Relaxed structures from a DFT study of these cases:
- C on O's site with added H near the interface of amorphous SiO2 on amorphous InGaZnO4
- C on O's site near the interface of amorphous SiO2 on amorphous InGaZnO4

They can include metastable forms and reference structures, such as a clean host or a free molecule. Learned potentials proposed many of the starting structures, and made any amorphous part.

A periodic cell (CGa20HIn20O149Si35Zn20, charge +4, net moment 1 μB), relaxed in r2SCAN:
246
Lattice="11 0 0 0 11 0 0 0 26.3236" pbc="T T T"
Si 9.345 10.075 0.13
O 4.75 10.269 0.13
O 7.653 9.963 0.241
O 6.765 1.896 0.382
O 9.825 0.531 0.503
Zn 8.905 2.13 0.459
Zn 0.48 5.809 0.533
O 1.599 7.474 0.493
O 4.685 3.731 0.561
Ga 6.304 0.165 0.711
O 2.181 2.498 0.719
O 2.087 10.383 0.79
In 5.433 5.79 0.874
O 9.571 6.024 0.984
O 6.622 7.493 1.161
O 10.043 9.025 1.189
In 8.614 7.583 1.825
Ga 0.971 8.749 1.827
Zn 3.078 3.866 1.922
In 1.904 0.99 2.144
O 9.182 3.216 2.063
O 1.147 4.742 2.156
O 6.077 10.864 2.501
Zn 4.627 9.435 2.589
O 4.369 5.427 2.678
Ga 10.789 3.613 2.796
O 2.778 8.486 2.804
O 0.096 7.481 3.067
O 0.771 10.27 3.127
Zn 7.94 2.417 3.21
O 6.119 2.889 3.242
O 3.515 10.987 3.317
O 0.583 2.067 3.403
O 3.253 2.62 3.474
Zn 3.751 7.035 3.696
O 8.217 8.557 3.652
Ga 5.607 4.557 3.791
Zn 0.944 5.908 3.796
Zn 7.448 10.305 3.797
O 7.071 5.683 3.885
In 5.053 1.264 3.977
Ga 2.29 9.838 4.116
O 8.595 0.869 4.178
O 5.192 8.309 4.213
O 10.444 4.502 4.468
In 10.67 0.602 4.591
In 10.035 8.131 4.711
Zn 6.889 7.462 4.79
O 2.493 6.173 4.948
Ga 2.564 2.203 5.132
In 8.493 4.943 5.231
O 6.251 10.984 5.276
O 1.745 0.581 5.448
O 4.874 4.681 5.504
O 2.725 9.046 5.691
O 10.585 9.818 5.679
O 7.34 3.266 5.759
O 4.265 1.905 5.931
O 8.701 6.943 5.862
Zn 5.085 9.408 5.889
O 0.282 7.022 6.117
Zn 10.849 3.536 6.223
Ga 3.193 4.969 6.236
In 7.849 1.232 6.275
O 1.875 3.555 6.318
O 10.046 1.751 6.375
Ga 1.998 7.542 6.474
Ga 5.727 3.587 6.781
O 6.246 7.995 6.851
O 9.476 4.705 7.234
In 2.086 10.485 7.261
O 3.247 6.439 7.422
Ga 10.067 6.518 7.401
Zn 10.018 10.18 7.423
O 8.157 10.415 7.477
Ga 4.552 1.023 7.637
O 4.333 10.187 7.557
O 6.182 1.909 7.662
O 4.001 3.923 7.886
Zn 5.266 6.637 7.853
Ga 7.505 8.762 7.942
O 6.503 4.944 7.971
O 1.655 8.589 8.137
O 2.779 1.288 8.283
O 0.359 0 8.437
Zn 10.344 1.69 8.414
Ga 2.37 3.077 8.355
O 8.93 7.596 8.512
O 8.493 2.29 8.642
Ga 8.102 4.108 8.559
O 0.566 3.203 8.832
O 0.472 6.137 8.766
In 2.36 7.031 9.406
Ga 6.815 1.622 9.488
O 4.547 7.652 9.462
O 5.063 0.783 9.652
Ga 10.936 4.681 9.728
O 6.966 9.046 9.716
In 4.849 9.7 9.724
Zn 4.816 4.097 9.755
O 9.085 5.013 9.907
Zn 0.85 9.675 9.933
Ga 8.555 6.787 10.146
O 3.078 3.146 10.239
O 6.561 3.362 10.243
O 2.765 10.126 10.453
In 3.004 1.152 10.67
O 3.67 5.643 10.66
O 10.313 10.566 10.825
O 7.504 0.796 11.01
O 1.447 8.072 11.096
In 8.374 9.878 11.057
Ga 4.844 6.982 11.247
C 6.8 6.153 11.292
O 0.697 5.004 11.405
O 9.644 2.638 11.574
O 9.24 7.679 11.552
Zn 2.545 4.335 11.659
Ga 10.55 1.044 11.911
O 4.815 8.752 11.93
O 1.323 1.616 12.082
In 7.58 2.636 12.06
O 7.103 5.362 12.109
In 0.224 7 12.404
O 3.84 0.439 12.464
In 2.764 9.304 12.584
Zn 10.675 3.876 12.656
O 5.617 2.593 12.965
O 7.605 9.513 12.958
O 4.54 6.411 13.213
Si 4.869 1.188 13.441
O 9.907 0.085 13.453
O 2.075 7.095 13.525
O 2.957 4.428 13.574
O 10.152 5.553 13.575
Zn 8.549 7.946 13.6
Ga 5.748 9.23 13.56
H 5.352 6.09 13.69
O 10.447 8.434 13.791
O 5.972 0.114 13.89
O 1.358 10.32 13.851
Si 3.118 6.011 14.021
Zn 7.927 0.182 14.073
O 8.222 2.126 14.075
In 1.752 1.517 14.183
O 10.893 2.704 14.181
Si 10.811 9.94 14.224
O 6.553 7.77 14.415
O 4.023 9.262 14.481
O 3.913 1.821 14.62
In 4.821 3.71 14.677
O 6.221 5.197 14.795
Si 9.494 2.586 15.016
Si 9.727 5.484 15.145
O 8.512 6.58 15.279
Si 6.857 6.542 15.434
O 9.086 4.064 15.531
O 3.497 5.854 15.598
O 10.358 10.094 15.776
O 10.975 5.794 16.095
Si 4.016 9.6 16.097
O 1.643 1.781 16.164
O 9.691 1.603 16.269
O 5.365 10.44 16.364
O 7.865 10.846 16.382
O 2.737 10.427 16.601
Si 9.476 0.069 16.721
O 4.36 3.784 16.84
O 6.467 6.851 16.95
O 4.211 8.261 16.963
Si 3.473 5.192 17.104
Si 6.471 0.196 17.22
O 6.136 1.803 17.178
Si 2.308 0.86 17.283
O 1.975 4.871 17.543
Si 0.478 5.538 17.614
Si 4.857 2.539 17.884
Si 5.221 7.374 17.862
O 3.64 1.514 17.976
O 4.308 6.052 18.166
O 0.58 7.005 18.267
O 9.8 10.778 18.25
O 10.488 4.567 18.429
O 1.265 0.644 18.486
O 6.53 10.676 18.74
O 5.863 8.139 19.129
Si 10.817 0.658 19.189
O 10.066 2.086 19.256
O 5.306 3.215 19.26
O 2.616 8.121 19.548
Si 10.315 3.601 19.73
Si 1.174 7.398 19.714
Si 5.924 9.629 19.837
O 4.378 9.958 20.192
O 3.141 4.021 20.41
O 0.19 8.412 20.488
O 0.017 0.025 20.644
O 0.671 3.541 20.586
Si 4.726 3.897 20.622
O 1.382 6.042 20.551
O 9.114 4.149 20.681
O 5.29 5.403 20.814
Si 3.348 8.869 20.797
Si 1.784 4.576 21.069
O 6.739 9.729 21.213
Si 0.599 9.713 21.382
O 2.208 9.674 21.609
O 4.09 7.71 21.678
O 5.058 2.998 21.913
Si 5.02 6.433 22.04
Si 8.857 3.971 22.272
O 6.481 6.96 22.439
O 7.606 3.001 22.526
O 1.911 4.666 22.67
Si 6.816 10.351 22.736
O 6.129 0.815 22.805
O 10.933 9.669 22.832
Si 6.16 2.412 22.944
O 10.23 3.453 22.95
O 8.916 8.005 22.858
O 8.409 10.574 23.019
O 8.538 5.387 23.057
Si 7.855 6.868 23.237
O 4.354 5.558 23.259
Si 9.47 9.431 23.425
O 6.152 9.396 23.84
Si 2.923 5.04 23.859
O 5.789 2.863 24.47
Si 10.618 3.437 24.524
O 2.368 6.329 24.688
O 0.767 2.335 24.804
O 2.999 3.688 24.776
O 7.583 6.917 24.851
O 2.875 9.07 25.046
O 9.662 9.411 25.021
O 3.023 0.904 25.145
O 9.158 3.16 25.231
O 10.937 4.914 25.164
Si 2.275 2.358 25.41
In 8.743 5.253 25.599
In 6.207 8.449 25.615
Si 2.784 7.552 25.661
Si 3.164 10.446 25.885
Si 5.978 3.202 26.04
O 4.339 7.253 26.133
O 6.908 4.537 26.28

A periodic cell (CGa20HIn20O149Si35Zn20, charge +3), relaxed in r2SCAN:
246
Lattice="11 0 0 0 11 0 0 0 26.3236" pbc="T T T"
Si 9.336 10.079 0.134
O 4.759 10.276 0.106
O 7.645 9.965 0.236
O 6.747 1.896 0.366
O 9.803 0.541 0.489
Zn 8.876 2.142 0.516
O 4.673 3.743 0.55
O 1.588 7.479 0.502
Zn 0.476 5.804 0.551
Ga 6.299 0.169 0.718
O 2.185 2.501 0.722
O 2.107 10.402 0.799
In 5.43 5.794 0.883
O 9.569 6.022 0.99
O 6.635 7.484 1.163
O 10.035 9.031 1.195
Zn 3.068 3.871 1.933
In 8.626 7.577 1.856
Ga 0.964 8.742 1.856
O 9.143 3.212 2.12
In 1.925 0.998 2.166
O 1.128 4.735 2.165
O 6.078 10.844 2.501
Zn 4.629 9.417 2.623
O 4.36 5.424 2.677
Ga 10.766 3.609 2.819
O 2.76 8.476 2.818
O 0.063 7.475 3.081
O 0.778 10.273 3.122
O 6.09 2.882 3.197
Zn 7.927 2.446 3.338
O 3.528 10.964 3.333
O 0.566 2.059 3.399
O 3.23 2.587 3.459
Zn 3.729 7.023 3.716
O 8.214 8.547 3.671
Ga 5.612 4.55 3.78
Zn 0.913 5.898 3.818
Zn 7.449 10.296 3.811
O 7.077 5.671 3.9
In 5.062 1.253 3.981
Ga 2.282 9.839 4.139
O 8.601 0.843 4.201
O 5.185 8.285 4.219
O 10.431 4.508 4.482
In 10.677 0.592 4.599
Zn 6.884 7.448 4.818
In 10.021 8.11 4.754
O 2.471 6.155 4.95
Ga 2.572 2.196 5.141
In 8.479 4.948 5.292
O 6.248 10.97 5.278
O 1.768 0.564 5.441
O 4.863 4.654 5.481
O 7.341 3.209 5.665
O 2.719 9.017 5.697
O 10.648 9.796 5.673
O 4.279 1.909 5.925
O 8.675 6.952 5.896
Zn 5.092 9.394 5.899
Zn 10.853 3.541 6.243
Ga 3.197 4.96 6.239
O 0.258 6.998 6.156
In 7.875 1.203 6.31
O 1.879 3.545 6.311
O 10.072 1.743 6.369
Ga 1.979 7.524 6.497
Ga 5.737 3.556 6.744
O 6.242 7.981 6.846
O 9.474 4.682 7.244
In 2.108 10.466 7.269
O 3.254 6.43 7.411
Zn 10.057 10.138 7.42
O 8.199 10.338 7.414
Ga 10.072 6.491 7.483
O 4.329 10.185 7.549
Ga 4.566 1.017 7.641
O 6.199 1.89 7.643
O 4.011 3.918 7.875
O 6.544 4.93 7.865
Zn 5.276 6.617 7.854
Ga 7.532 8.7 7.942
O 1.657 8.571 8.149
O 2.795 1.287 8.273
Zn 10.366 1.673 8.411
Ga 2.387 3.073 8.364
O 0.382 10.986 8.424
O 8.499 2.232 8.602
Ga 8.074 4.068 8.616
O 8.91 7.535 8.579
O 0.587 3.178 8.836
O 0.517 6.092 8.771
In 2.39 7.018 9.426
O 4.559 7.645 9.441
Ga 6.827 1.589 9.499
O 5.081 0.776 9.646
Zn 4.812 4.127 9.746
O 6.952 9.124 9.671
In 4.84 9.687 9.732
Ga 10.955 4.65 9.751
O 9.126 4.949 9.908
Zn 0.856 9.667 9.936
O 6.588 3.378 10.119
O 3.1 3.146 10.242
Ga 8.426 6.684 10.233
O 2.766 10.137 10.437
O 3.675 5.654 10.649
In 3.012 1.154 10.674
O 10.318 10.595 10.79
In 8.384 9.894 10.989
O 7.543 0.865 11.059
O 1.459 8.082 11.096
Ga 4.956 6.952 11.235
C 6.78 6.094 11.268
O 0.726 5.008 11.416
O 9.685 2.677 11.548
O 9.275 7.665 11.534
Zn 2.575 4.357 11.659
Ga 10.553 1.069 11.885
O 4.797 8.761 11.914
In 7.609 2.827 12.008
O 1.334 1.617 12.072
O 6.971 5.178 12.072
In 0.21 7.01 12.382
O 3.853 0.447 12.461
In 2.767 9.271 12.577
Zn 10.711 3.889 12.669
O 5.637 2.602 12.926
O 7.591 9.533 12.873
O 4.527 6.453 13.242
O 9.92 0.1 13.423
Si 4.893 1.202 13.422
O 2.058 7.106 13.528
Zn 8.543 7.949 13.5
Ga 5.755 9.236 13.524
O 2.973 4.447 13.579
O 10.165 5.558 13.582
H 5.349 6.132 13.684
O 10.434 8.444 13.783
O 1.361 10.318 13.838
O 5.98 0.12 13.898
Zn 7.928 0.258 13.851
O 8.24 2.181 14.017
Si 3.113 6.034 14.027
In 1.773 1.51 14.167
O 10.91 2.7 14.178
Si 10.807 9.948 14.207
O 6.608 7.777 14.359
O 4.04 9.263 14.481
O 3.939 1.845 14.601
In 4.847 3.737 14.629
O 6.229 5.215 14.851
Si 9.498 2.596 14.995
Si 9.738 5.493 15.149
O 8.535 6.588 15.31
Si 6.886 6.574 15.424
O 9.108 4.069 15.536
O 3.466 5.885 15.61
O 10.359 10.112 15.758
O 1.655 1.805 16.146
O 10.997 5.785 16.099
Si 4.015 9.615 16.09
O 9.666 1.605 16.246
O 5.357 10.452 16.385
O 7.858 10.831 16.431
O 2.732 10.45 16.577
Si 9.461 0.071 16.703
O 4.363 3.796 16.819
O 6.474 6.95 16.923
O 4.176 8.285 16.981
Si 3.484 5.204 17.097
Si 6.472 0.206 17.229
O 6.145 1.817 17.177
Si 2.315 0.882 17.264
O 1.994 4.883 17.576
Si 0.492 5.539 17.617
Si 5.218 7.407 17.847
Si 4.861 2.557 17.862
O 3.647 1.53 17.963
O 4.341 6.059 18.149
O 9.825 10.786 18.231
O 0.576 7.01 18.271
O 10.501 4.574 18.443
O 1.281 0.672 18.478
O 6.499 10.709 18.764
O 5.845 8.16 19.133
Si 10.829 0.666 19.171
O 5.296 3.235 19.246
O 10.072 2.091 19.256
O 2.61 8.12 19.562
Si 10.32 3.602 19.736
Si 1.165 7.401 19.718
Si 5.906 9.646 19.845
O 4.363 9.966 20.219
O 3.135 4.031 20.419
O 0.179 8.414 20.491
O 0.03 0.03 20.628
O 0.668 3.54 20.606
Si 4.723 3.902 20.613
O 1.365 6.046 20.559
O 9.117 4.145 20.691
O 5.287 5.406 20.819
Si 3.339 8.867 20.812
Si 1.778 4.583 21.078
O 6.729 9.734 21.22
Si 0.59 9.718 21.379
O 2.195 9.666 21.626
O 4.082 7.708 21.692
O 5.058 2.994 21.898
Si 5.016 6.432 22.047
Si 8.854 3.968 22.28
O 6.479 6.958 22.442
O 7.599 3.001 22.53
O 1.905 4.683 22.677
Si 6.803 10.351 22.744
O 6.117 0.816 22.816
O 10.916 9.687 22.826
Si 6.151 2.414 22.942
O 8.912 8.008 22.861
O 10.216 3.444 22.973
O 8.395 10.577 23.029
O 8.535 5.389 23.058
Si 7.852 6.869 23.242
O 4.352 5.557 23.267
Si 9.46 9.435 23.43
O 6.144 9.386 23.841
Si 2.919 5.046 23.869
O 5.773 2.878 24.462
Si 10.608 3.432 24.548
O 2.37 6.335 24.7
O 0.763 2.334 24.815
O 2.99 3.69 24.775
O 7.581 6.919 24.853
O 9.66 9.411 25.024
O 3.024 0.91 25.137
O 2.866 9.075 25.054
O 10.934 4.915 25.171
O 9.157 3.159 25.27
Si 2.273 2.359 25.417
In 8.738 5.256 25.61
In 6.207 8.456 25.629
Si 2.778 7.561 25.677
Si 3.169 10.455 25.887
Si 5.965 3.207 26.035
O 4.333 7.264 26.151
O 6.899 4.54 26.274

A periodic cell (CGa20HIn20O149Si35Zn20, charge +2, net moment 1 μB), relaxed in r2SCAN:
246
Lattice="11 0 0 0 11 0 0 0 26.3236" pbc="T T T"
Si 9.318 10.066 0.138
O 4.747 10.257 0.101
O 7.626 9.936 0.231
O 6.73 1.87 0.366
O 9.768 0.531 0.5
O 1.553 7.46 0.5
Zn 8.846 2.136 0.569
O 4.657 3.712 0.552
Zn 0.442 5.78 0.587
Ga 6.286 0.144 0.731
O 2.172 2.491 0.74
O 2.094 10.402 0.813
In 5.388 5.765 0.873
O 9.528 6.01 0.987
O 6.584 7.463 1.161
O 10.011 9.013 1.197
In 8.579 7.567 1.837
Ga 0.938 8.711 1.872
Zn 3.024 3.851 1.968
In 1.907 0.983 2.193
O 9.079 3.206 2.168
O 1.077 4.708 2.195
O 6.062 10.797 2.506
Zn 4.62 9.37 2.64
O 4.31 5.39 2.663
O 2.74 8.441 2.812
Ga 10.712 3.585 2.857
O 0.042 7.439 3.075
O 0.755 10.235 3.14
O 6.031 2.833 3.171
O 3.518 10.921 3.341
O 0.505 2.018 3.384
Zn 7.881 2.451 3.429
O 3.175 2.535 3.474
Zn 3.682 6.98 3.731
O 8.175 8.517 3.653
Ga 5.566 4.504 3.761
Zn 7.439 10.275 3.828
O 7.028 5.621 3.91
Zn 0.86 5.864 3.866
In 5.046 1.203 4.002
Ga 2.266 9.803 4.14
O 8.581 0.816 4.225
O 5.151 8.229 4.226
O 10.385 4.483 4.519
In 10.66 0.573 4.633
In 9.986 8.085 4.734
Zn 6.855 7.409 4.812
O 2.435 6.116 4.967
Ga 2.562 2.163 5.181
In 8.415 4.918 5.343
O 6.229 10.912 5.292
O 4.787 4.563 5.438
O 1.749 0.527 5.455
O 7.311 3.138 5.602
O 2.687 8.978 5.691
O 10.525 9.779 5.686
O 4.268 1.854 5.948
O 8.632 6.93 5.868
Zn 5.046 9.342 5.904
O 0.221 6.995 6.139
In 7.89 1.186 6.335
O 1.861 3.511 6.333
Zn 10.833 3.537 6.291
Ga 3.174 4.938 6.274
O 10.078 1.736 6.385
Ga 1.952 7.488 6.517
Ga 5.662 3.477 6.708
O 6.222 7.974 6.866
O 9.437 4.679 7.286
In 2.113 10.425 7.287
O 3.254 6.42 7.416
Ga 10.039 6.5 7.485
Zn 10.043 10.03 7.478
O 8.182 10.403 7.52
O 6.177 1.845 7.63
O 4.307 10.104 7.566
Ga 4.578 0.918 7.685
O 6.54 4.909 7.691
O 4 3.901 7.88
Zn 5.294 6.583 7.925
Ga 7.506 8.752 7.901
O 1.65 8.537 8.143
O 2.813 1.238 8.303
Zn 10.36 1.624 8.446
Ga 2.397 3.025 8.397
O 0.378 10.935 8.42
O 8.912 7.622 8.516
O 8.491 2.216 8.565
Ga 7.957 4.039 8.585
O 0.497 6.068 8.705
O 0.582 3.153 8.854
Ga 6.835 1.549 9.475
In 2.39 7.027 9.453
O 4.598 7.547 9.519
O 5.146 0.63 9.646
Ga 10.922 4.657 9.7
Zn 4.803 4.181 9.783
O 7.085 8.993 9.772
O 9.056 4.963 9.863
In 4.852 9.552 9.86
O 6.58 3.358 9.992
Zn 0.864 9.737 10.015
O 3.125 3.102 10.242
Ga 8.011 7.199 10.204
O 2.807 10.111 10.519
O 3.527 5.615 10.651
In 3.055 1.127 10.752
H 8.654 4.897 10.78
O 10.399 10.81 10.813
O 7.567 0.906 11.048
O 1.383 8.108 11.059
In 8.502 10.031 11.13
C 6.781 5.999 11.198
O 0.571 5.108 11.364
Ga 4.933 6.647 11.499
O 9.199 7.869 11.466
O 9.704 2.784 11.573
Zn 2.384 4.3 11.585
O 7.474 5.102 11.911
Ga 10.63 1.216 12.014
In 7.632 2.861 11.986
O 4.748 8.554 12.033
O 1.404 1.792 12.129
In 0.136 7.094 12.363
O 3.927 0.5 12.513
Zn 10.646 4.053 12.738
In 2.738 9.182 12.665
O 5.698 2.658 12.793
O 7.521 9.642 12.939
O 4.378 5.715 13.222
O 9.856 0.145 13.408
Si 4.93 1.329 13.442
Zn 8.463 7.974 13.444
O 2.209 4.354 13.547
O 2.075 7.093 13.471
O 10.086 5.703 13.631
Ga 5.737 9.248 13.569
O 1.321 10.289 13.717
O 10.339 8.499 13.766
O 5.934 0.219 14.033
Zn 7.88 0.322 14
Si 2.902 5.806 13.959
O 8.176 2.263 14.072
In 1.883 2.176 14.179
O 10.807 2.745 14.156
O 6.606 7.667 14.227
Si 10.8 10 14.161
In 5.146 4.041 14.389
O 4.041 2.216 14.519
O 4.057 9.258 14.52
Si 9.435 2.678 15.038
Si 9.724 5.611 15.222
O 6.512 5.141 15.271
O 3.335 5.703 15.535
Si 6.927 6.661 15.477
O 8.583 6.74 15.494
O 9.135 4.16 15.591
O 10.39 10.188 15.73
O 0.049 5.815 16.116
Si 3.963 9.658 16.111
O 1.717 2.019 16.163
O 9.63 1.662 16.271
O 7.864 10.833 16.415
O 5.357 10.382 16.469
O 2.715 10.598 16.474
Si 9.471 0.107 16.683
O 4.391 3.776 16.839
O 6.381 7.292 16.848
O 3.958 8.347 17.046
Si 3.482 5.131 17.056
Si 2.328 1.002 17.224
O 6.169 1.785 17.21
Si 6.482 0.183 17.255
O 2.006 4.861 17.637
Si 0.523 5.544 17.637
Si 5.101 7.492 17.814
Si 4.889 2.571 17.854
O 3.67 1.539 17.987
O 4.348 6.069 18.04
O 9.824 10.81 18.214
O 0.609 7.013 18.301
O 1.258 0.757 18.404
O 10.496 4.602 18.461
O 6.538 10.683 18.792
Si 10.833 0.697 19.14
O 5.717 8.175 19.154
O 10.051 2.107 19.273
O 5.328 3.225 19.262
O 2.629 8.142 19.61
Si 10.307 3.621 19.742
Si 1.194 7.402 19.744
Si 5.884 9.649 19.862
O 4.36 10.018 20.29
O 3.128 3.983 20.413
O 0.193 8.406 20.516
O 0.072 0.035 20.582
O 0.651 3.553 20.617
Si 4.72 3.895 20.603
O 1.409 6.05 20.587
O 9.109 4.156 20.713
O 5.229 5.421 20.817
Si 3.346 8.896 20.86
Si 1.789 4.568 21.077
O 6.726 9.698 21.233
Si 0.589 9.732 21.375
O 4.084 7.735 21.746
O 2.187 9.679 21.669
O 5.06 3.012 21.909
Si 5 6.435 22.059
Si 8.85 3.959 22.3
O 6.48 6.93 22.438
O 7.597 2.989 22.549
O 1.916 4.649 22.678
Si 6.774 10.335 22.746
O 6.096 0.806 22.794
O 10.879 9.727 22.806
Si 6.141 2.403 22.942
O 8.905 8.002 22.874
O 10.205 3.428 22.998
O 8.534 5.378 23.09
O 8.36 10.569 23.055
O 4.347 5.561 23.288
Si 7.844 6.862 23.254
Si 9.443 9.439 23.434
O 6.104 9.375 23.842
Si 2.909 5.041 23.875
O 5.757 2.847 24.465
Si 10.597 3.412 24.575
O 2.337 6.336 24.681
O 0.758 2.319 24.831
O 2.975 3.693 24.797
O 7.561 6.918 24.863
O 9.665 9.413 25.026
O 2.836 9.071 25.066
O 3.018 0.908 25.152
O 10.921 4.897 25.193
O 9.151 3.134 25.303
Si 2.267 2.356 25.438
In 8.715 5.234 25.606
In 6.164 8.442 25.629
Si 2.741 7.55 25.675
Si 3.153 10.449 25.9
Si 5.948 3.18 26.038
O 4.296 7.242 26.144
O 6.874 4.522 26.263

A periodic cell (CGa20HIn20O149Si35Zn20, charge +2, net moment 1 μB), relaxed in r2SCAN:
246
Lattice="11 0 0 0 11 0 0 0 26.3236" pbc="T T T"
Si 9.312 10.089 0.142
O 4.748 10.295 0.082
O 7.62 9.97 0.221
O 6.72 1.905 0.395
O 9.763 0.554 0.507
O 1.546 7.49 0.511
Zn 8.838 2.159 0.581
O 4.642 3.754 0.57
Zn 0.439 5.803 0.57
Ga 6.281 0.173 0.729
O 2.164 2.511 0.73
O 2.105 10.426 0.809
In 5.39 5.809 0.886
O 9.528 6.03 0.99
O 6.593 7.5 1.174
O 9.998 9.037 1.208
In 8.589 7.58 1.868
Ga 0.932 8.732 1.885
Zn 3.032 3.876 1.952
In 1.923 1.004 2.184
O 9.086 3.21 2.189
O 1.085 4.733 2.181
O 6.065 10.811 2.504
O 4.324 5.426 2.679
Zn 4.622 9.387 2.657
Ga 10.726 3.604 2.849
O 2.736 8.463 2.829
O 0.027 7.469 3.095
O 0.768 10.266 3.129
O 6.047 2.865 3.173
O 3.525 10.943 3.345
O 0.535 2.047 3.393
Zn 7.894 2.465 3.463
O 3.197 2.561 3.458
Zn 3.692 7.01 3.744
O 8.186 8.522 3.694
Ga 5.583 4.535 3.763
Zn 0.865 5.888 3.848
Zn 7.434 10.276 3.826
O 7.047 5.651 3.929
In 5.058 1.228 3.987
O 8.592 0.806 4.226
O 5.161 8.253 4.243
Ga 2.269 9.832 4.155
O 10.4 4.505 4.508
In 10.671 0.579 4.605
In 9.992 8.101 4.781
Zn 6.861 7.426 4.861
O 2.431 6.14 4.964
Ga 2.574 2.184 5.158
In 8.432 4.926 5.345
O 6.229 10.937 5.285
O 1.775 0.546 5.443
O 4.817 4.607 5.451
O 7.335 3.13 5.593
O 2.691 8.995 5.706
O 10.642 9.788 5.686
O 4.287 1.899 5.934
O 8.65 6.936 5.923
Zn 5.086 9.365 5.926
Ga 3.179 4.95 6.25
O 0.217 7 6.182
In 7.895 1.155 6.343
O 1.876 3.528 6.312
Zn 10.85 3.53 6.261
O 10.097 1.719 6.37
Ga 1.946 7.507 6.52
Ga 5.694 3.481 6.697
O 6.227 7.963 6.876
O 9.461 4.645 7.255
In 2.101 10.448 7.282
O 3.237 6.415 7.417
Zn 10.052 10.124 7.439
O 8.193 10.266 7.426
Ga 10.011 6.476 7.508
O 6.199 1.829 7.62
O 4.313 10.146 7.568
Ga 4.566 0.971 7.666
O 6.571 4.891 7.704
O 4.025 3.912 7.877
Zn 5.293 6.544 7.851
Ga 7.507 8.652 8.019
O 1.66 8.557 8.165
O 2.801 1.268 8.274
Zn 10.389 1.661 8.43
Ga 2.411 3.057 8.387
O 0.379 10.963 8.445
O 8.508 2.164 8.537
Ga 8.015 4.012 8.597
O 8.789 7.402 8.649
O 0.478 6.082 8.74
O 0.605 3.175 8.832
In 2.365 6.994 9.438
O 4.605 7.58 9.444
Ga 6.85 1.495 9.473
O 5.101 0.724 9.657
Ga 10.893 4.641 9.709
O 6.954 9.128 9.745
Zn 4.851 4.143 9.773
In 4.833 9.626 9.766
O 9.065 4.865 9.919
O 6.638 3.331 9.961
Zn 0.881 9.675 9.975
O 3.148 3.128 10.236
Ga 8.301 6.568 10.352
O 2.805 10.138 10.469
In 3.058 1.148 10.734
O 3.585 5.646 10.66
O 10.385 10.579 10.881
O 7.644 0.816 11.01
O 1.464 8.088 11.08
In 8.435 9.836 11.095
Ga 4.989 6.836 11.196
O 0.626 5.079 11.355
C 6.704 5.914 11.361
O 9.821 2.661 11.499
O 9.253 7.658 11.513
Zn 2.435 4.34 11.568
In 7.775 2.861 11.822
Ga 10.661 1.064 11.973
O 4.739 8.6 11.988
O 1.405 1.749 12.105
O 6.971 4.948 12.277
In 0.224 7.054 12.379
O 3.838 0.475 12.548
O 5.771 2.48 12.529
In 2.741 9.249 12.642
Zn 10.7 3.966 12.667
O 7.557 9.418 13.008
O 9.852 0.125 13.436
Si 4.965 1.285 13.353
O 4.449 5.86 13.392
O 2.374 4.345 13.525
O 2.089 7.064 13.509
Zn 8.573 7.843 13.47
O 10.14 5.635 13.594
Ga 5.723 9.205 13.554
O 1.32 10.325 13.731
H 5.083 6.562 13.8
O 10.421 8.473 13.774
O 5.985 0.15 13.881
Zn 7.908 0.301 13.899
O 8.198 2.285 13.978
In 5.538 4.011 13.962
In 1.986 2.154 14.131
Si 2.889 5.802 14.078
O 10.865 2.777 14.172
Si 10.813 9.984 14.189
O 6.192 7.491 14.305
O 4.213 2.301 14.407
O 4.026 9.286 14.492
Si 9.452 2.676 14.981
Si 9.693 5.584 15.155
O 8.469 6.715 15.22
O 6.356 5.068 15.419
O 9.081 4.152 15.54
Si 6.822 6.586 15.514
O 3.221 5.775 15.645
O 10.365 10.162 15.748
O 1.83 1.965 16.1
O 10.922 5.877 16.143
Si 3.978 9.657 16.093
O 9.626 1.66 16.215
O 5.335 10.482 16.371
O 7.84 10.859 16.404
O 2.69 10.509 16.53
Si 9.445 0.118 16.671
O 4.246 3.749 16.974
O 6.499 7.203 16.959
O 4.102 8.342 17.009
Si 3.423 5.13 17.127
Si 6.454 0.221 17.233
Si 2.348 0.957 17.219
O 6.154 1.821 17.244
O 1.918 4.925 17.69
Si 0.438 5.599 17.657
Si 4.844 2.558 17.902
Si 5.158 7.456 17.855
O 3.686 1.443 18.02
O 4.33 6.079 18.08
O 9.789 10.85 18.21
O 0.516 7.072 18.313
O 1.214 0.806 18.354
O 10.41 4.65 18.472
O 6.493 10.656 18.749
Si 10.81 0.736 19.123
O 5.729 8.156 19.203
O 10.028 2.144 19.27
O 5.298 3.165 19.332
O 2.58 8.181 19.586
Si 10.261 3.658 19.749
Si 1.143 7.447 19.743
Si 5.867 9.655 19.862
O 4.341 10.019 20.279
O 3.097 4.025 20.421
O 0.153 8.449 20.53
O 0.08 0.078 20.563
O 0.611 3.608 20.618
Si 4.685 3.892 20.635
O 1.374 6.096 20.584
O 9.059 4.173 20.725
O 5.23 5.409 20.835
Si 3.317 8.906 20.844
Si 1.756 4.617 21.076
O 6.712 9.752 21.229
Si 0.572 9.775 21.374
O 4.052 7.732 21.716
O 2.169 9.694 21.668
O 4.987 3.03 21.967
Si 4.986 6.449 22.053
Si 8.807 3.982 22.311
O 6.462 6.963 22.43
O 7.543 3.028 22.565
O 1.889 4.701 22.68
O 6.066 0.831 22.823
O 10.854 9.787 22.801
Si 6.751 10.364 22.753
O 8.889 8.034 22.881
Si 6.096 2.428 22.971
O 10.163 3.442 23.003
O 8.511 5.409 23.098
O 8.334 10.599 23.075
O 4.33 5.593 23.295
Si 7.823 6.895 23.253
Si 9.427 9.473 23.44
O 6.083 9.386 23.834
Si 2.893 5.069 23.876
O 5.734 2.868 24.499
Si 10.573 3.436 24.575
O 2.33 6.355 24.706
O 0.738 2.346 24.826
O 2.959 3.714 24.788
O 7.539 6.946 24.863
O 9.665 9.437 25.03
O 3.001 0.93 25.135
O 2.831 9.093 25.063
O 10.903 4.925 25.181
O 9.134 3.164 25.32
Si 2.25 2.377 25.426
In 8.7 5.268 25.607
In 6.161 8.476 25.635
Si 2.737 7.579 25.686
Si 3.151 10.476 25.889
Si 5.936 3.212 26.065
O 4.291 7.281 26.163
O 6.865 4.554 26.283
